Calculated properties

DFT-r2SCAN gives an O atom (bonded to 3 Ga; to 2 Ga without the defect; 3.98 Å from the defect) at interstitial H (charge +1; as a hydroxyl; nearest metals Ga at 2.5 Å, Ga at 2.6 Å, In at 2.8 Å, Ga at 2.8 Å and Ga at 2.8 Å) in amorphous indium gallium oxide with an atomic In:Ga ratio of 1:5 (remark: not checked against measurements; a learned potential made the glass; includes a lasting rearrangement of the glass; without the cell's charged background, about 0.2 eV higher per unit of positive charge; with the core hole its sign may differ) an O 1s binding energy shift without final-state effects, relative to the O average in the defect-free film of 0.05 eV and an initial-state oxygen 1s core-electron binding energy minus that of the same atom without the defect of 0.24 eV.

DFT-r2SCAN predicts that interstitial H (charge -1; with two electrons trapped on metals) in amorphous InGaZnO4 of low density (4.75 g/cm³) (remark: not checked against measurements; a learned potential made the glass; without the cell's charged background, about 0.2 eV higher per unit of positive charge; with the core hole its sign may differ; some sites may ionize in a larger cell; some sites aren't minima in HSE06; some sites include a lasting rearrangement of the glass; most sites are probably less stable than at charge +1) has a site-averaged initial-state chemical shift of the O 1s binding energy (mean for O up to 4 Å from the defect, OH groups excluded, relative to their own defect-free values, 34 defect sites) of -0.11 eV, a ΔBE(O 1s) (initial state, with defect minus without for the same atoms, mean over non-OH O at r ≤ 4 Å from the defect, min over 34 sites) of -0.40 eV and an initial-state O 1s BE shift (avg. over non-OH O within 4 Å of the defect vs. same atoms without it, max. of 34 sites) of 0.23 eV.

DFT-r2SCAN predicts that an O atom (bonded to 3 Ga; 2.80 Å from the defect) at interstitial H (charge -1; as a hydroxyl; nearest metals Ga at 2.3 Å, Ga at 2.5 Å, Ga at 2.5 Å, Ga at 2.6 Å and Ga at 2.7 Å) in In-Ga-Zn oxide (amorphous, 1:4:1 metal atomic ratio) (remark: not checked against measurements; a learned potential made the glass; it may ionize in a larger cell; metals trap two of the electrons, and in HSE06 such forms are almost never as stable as charge +1; without the cell's charged background, about 0.2 eV higher per unit of positive charge; with the core hole its sign may differ) has an O 1s binding energy shift without final-state effects, relative to the O average in the defect-free film of 0.19 eV and an initial-state oxygen 1s core-electron binding energy minus that of the same atom without the defect of 0.11 eV.

DFT-r2SCAN predicts that an O atom (bonded to 1 In and 3 Zn; 3.02 Å from the defect) at an O vacancy with one H 3.4 Å away (charge -1; as H on metal; the missing O was bonded to 3 In and 1 Zn; the metals nearest to the vacant site are In at 1.7 Å, Zn at 2.0 Å, Zn at 2.2 Å, Zn at 2.7 Å and Zn at 3.0 Å) in amorphous indium zinc oxide with an atomic In:Zn ratio of 1:3 (remark: not checked against measurements; a learned potential made the glass; it may ionize in a larger cell; metals trap two of the electrons, and in HSE06 such forms are almost never as stable as charge +1; without the cell's charged background, about 0.2 eV higher per unit of positive charge; with the core hole its sign may differ) has an O 1s binding energy shift without final-state effects, relative to the O average in the defect-free film of 0.23 eV and an initial-state oxygen 1s core-electron binding energy minus that of the same atom without the defect of 0.20 eV.

DFT-r2SCAN gives an O atom (bonded to 3 Ga; 3.24 Å from the defect) at interstitial H (charge -1; as a hydroxyl; nearest metals Ga at 2.3 Å, Ga at 2.5 Å, Ga at 2.5 Å, Zn at 3.0 Å and Zn at 3.5 Å) in amorphous gallium zinc oxide with an atomic Ga:Zn ratio of 1:2 (remark: not checked against measurements; a learned potential made the glass; metals trap two of the electrons, and in HSE06 such forms are almost never as stable as charge +1; without the cell's charged background, about 0.2 eV higher per unit of positive charge; with the core hole its sign may differ) an O 1s binding energy shift without final-state effects, relative to the O average in the defect-free film of 0.65 eV and an initial-state oxygen 1s core-electron binding energy minus that of the same atom without the defect of -0.15 eV.

DFT-r2SCAN predicts that an O atom (neighbours Ga at 1.86 Å (which has 4 O), In at 2.25 Å (5 O), In at 2.35 Å (6 O), In at 2.41 Å (6 O); 2.4 Å from the defect) at an O vacancy (charge 0; the missing O was bonded to 1 In and 2 Ga; nearest metals Ga at 1.7 Å, Ga at 2.0 Å, In at 2.4 Å, In at 2.9 Å and Ga at 3.7 Å) in amorphous indium gallium oxide with an atomic In:Ga ratio of 2:1 (remark: not checked against measurements; a learned potential made the glass; it may ionize in a larger cell; with the core hole its sign may differ) has an O 1s binding energy shift without final-state effects, relative to the O average in the defect-free film of 0.43 eV and an initial-state oxygen 1s core-electron binding energy minus that of the same atom without the defect of 0.49 eV.

DFT-r2SCAN predicts that an O atom (bonded to 2 Ga and 2 Zn; 2.74 Å from the defect) at an O vacancy holding one H (charge +1; as H on metal; the missing O was bonded to 2 Ga and 1 Zn; nearest metals Ga at 1.7 Å, Zn at 2.0 Å, Ga at 2.5 Å, Zn at 2.9 Å and Ga at 3.1 Å) in amorphous gallium zinc oxide with an atomic Ga:Zn ratio of 2:1 (remark: not checked against measurements; a learned potential made the glass; includes a lasting rearrangement of the glass; without the cell's charged background, about 0.2 eV higher per unit of positive charge; with the core hole its sign may differ) has an O 1s binding energy shift without final-state effects, relative to the O average in the defect-free film of -0.01 eV and an initial-state oxygen 1s core-electron binding energy minus that of the same atom without the defect of 0.01 eV.